Computed values

Q: What does r²SCAN+U give for LaCrF6 (space group R-3m)?
A: The total magnetic moment per atom is 0.38 μB/atom.

Q: What does r²SCAN+U give for orthorhombic Ni9O10 (space group Pmmm, orthorhombic)?
A: The total magnetic moment per atom is 0.00 μB/atom.

Q: What does LDA give for Ba3IrSi3N3 (space group P63/m)?
A: The total magnetic moment per atom is 0.00 μB/atom.

Q: What does r2SCAN give for Rb2Al2H3 (space group Pmma)?
A: The total magnetic moment per atom is 0.00 μB/atom.

Task: estimate the PBE result for rhombohedral Be2NH (space group R-3m, rhombohedral).
Answer: total magnetic moment per atom 0.00 μB/atom

Task: estimate the r2SCAN result for monoclinic mercury(II) molybdate (space group C2/c, monoclinic).
Answer: total magnetic moment per atom 0.00 μB/atom

Task: estimate the r²SCAN+U+rVV10 result for monoclinic RaVHO2 (space group C2/m, monoclinic).
Answer: total magnetic moment per atom 0.00 μB/atom

Task: estimate the r²SCAN+rVV10 result for cubic Ba2BiTaO6 (space group Fm-3m).
Answer: total magnetic moment per atom 0.00 μB/atom

Q: What does r2SCAN give for cubic Ti2RuOs3Ge2 (space group Pn-3m, cubic)?
A: The total magnetic moment per atom is 0.00 μB/atom.

Task: estimate the r2SCAN result for RbAu5 (space group P6/mmm).
Answer: total magnetic moment per atom 0.00 μB/atom

Task: estimate the r²SCAN+rVV10 result for cubic mercury(II) bromide iodide (space group P213, cubic).
Answer: total magnetic moment per atom 0.00 μB/atom

Task: estimate the r2SCAN result for tetragonal LaMnAl (space group P4/nmm, tetragonal).
Answer: total magnetic moment per atom 0.00 μB/atom